{"compound": "TiRb2TeO6", "space_group": "R3, rhombohedral", "method": "a fit to the RPA's screening (on r2SCAN's bands)", "inverse range of the screening [Å⁻¹]": 1.35}
{"compound": "ZnCd4Te5", "space_group": "R3m, rhombohedral", "method": "a fit to the RPA's screening (on r2SCAN's bands)", "inverse range of the screening [Å⁻¹]": 1.13}
{"compound": "ZnMg4O5", "space_group": "C2/m, monoclinic", "method": "a fit to the RPA's screening (on r2SCAN's bands)", "inverse range of the screening [Å⁻¹]": 1.47}
{"compound": "SbS2", "space_group": "P21", "method": "a fit to the RPA's screening (on r2SCAN's bands)", "inverse range of the screening [Å⁻¹]": 1.24}
{"compound": "Mg3SeS2", "space_group": "P-3m1, trigonal", "method": "a fit to the RPA's screening (on r2SCAN's bands)", "inverse range of the screening [Å⁻¹]": 1.26}
{"compound": "ScY3S6", "space_group": "R-3, rhombohedral", "method": "a fit to the RPA's screening (on r2SCAN's bands)", "inverse range of the screening [Å⁻¹]": 1.26}
{"compound": "Sc3BO6", "space_group": "Cmc2_1, orthorhombic", "method": "a fit to the RPA's screening (on r2SCAN's bands)", "inverse range of the screening [Å⁻¹]": 1.49}
{"compound": "Cd2MgS3", "space_group": "Cmc2_1, orthorhombic", "method": "a fit to the RPA's screening (on r2SCAN's bands)", "inverse range of the screening [Å⁻¹]": 1.22}
{"compound": "Sc2SrF8", "space_group": "C2/m, monoclinic", "method": "a fit to the RPA's screening (on r2SCAN's bands)", "inverse range of the screening [Å⁻¹]": 1.51}
{"compound": "Dion–Jacobson layered perovskite Nb2LaCsO7", "method": "a fit to the RPA's screening (on r2SCAN's bands)", "inverse range of the screening [Å⁻¹]": 1.36}
{"compound": "elpasolite Rb2NaAlF6", "space_group": "Fm-3m", "method": "a fit to the RPA's screening (on r2SCAN's bands)", "inverse range of the screening [Å⁻¹]": 1.48}
{"compound": "CdCu2SiSe4", "space_group": "P-42m, tetragonal", "method": "a fit to the RPA's screening (on r2SCAN's bands)", "inverse range of the screening [Å⁻¹]": 1.23}
{"compound": "Al7BN8", "space_group": "Cm, monoclinic", "method": "a fit to the RPA's screening (on r2SCAN's bands)", "inverse range of the screening [Å⁻¹]": 1.40}
{"compound": "Zn4OSe3", "space_group": "P-43m", "method": "a fit to the RPA's screening (on r2SCAN's bands)", "inverse range of the screening [Å⁻¹]": 1.25}
{"compound": "CdMgTeS", "space_group": "R3m, rhombohedral", "method": "a fit to the RPA's screening (on r2SCAN's bands)", "inverse range of the screening [Å⁻¹]": 1.15}
{"compound": "Be3Ca2Cs2F12", "space_group": "P2_13, cubic", "method": "a fit to the RPA's screening (on r2SCAN's bands)", "inverse range of the screening [Å⁻¹]": 1.38}
{"compound": "PrScO3", "space_group": "Pnma", "method": "a fit to the RPA's screening (on r2SCAN's bands)", "inverse range of the screening [Å⁻¹]": 1.42}
{"compound": "ScBiS3", "space_group": "R3c, rhombohedral", "method": "a fit to the RPA's screening (on r2SCAN's bands)", "inverse range of the screening [Å⁻¹]": 1.24}
{"compound": "Ga4GeSb2Te", "space_group": "I-4, tetragonal", "method": "a fit to the RPA's screening (on r2SCAN's bands)", "inverse range of the screening [Å⁻¹]": 1.15}
{"compound": "Ca3Li4P4", "space_group": "Immm, orthorhombic", "method": "a fit to the RPA's screening (on r2SCAN's bands)", "inverse range of the screening [Å⁻¹]": 1.22}
{"compound": "Be2PN3", "space_group": "Cmc2_1, orthorhombic", "method": "a fit to the RPA's screening (on r2SCAN's bands)", "inverse range of the screening [Å⁻¹]": 1.51}
{"compound": "LiBa2AlC4N8", "space_group": "P2_12_12_1, orthorhombic", "method": "a fit to the RPA's screening (on r2SCAN's bands)", "inverse range of the screening [Å⁻¹]": 1.31}
{"compound": "stannic selenate", "space_group": "C2/c, monoclinic", "method": "a fit to the RPA's screening (on r2SCAN's bands)", "inverse range of the screening [Å⁻¹]": 1.36}
{"compound": "delafossite copper aluminum dioxide", "space_group": "R-3m, rhombohedral", "method": "a fit to the RPA's screening (on r2SCAN's bands)", "inverse range of the screening [Å⁻¹]": 1.40}